Calculated properties

Cd2AsCl [P3m1], +1.2% biaxial strain in the (0001) plane | PW91 | E_strain: 1.805 meV atom⁻¹ | mean biaxial stress (tension positive): 0.884 GPa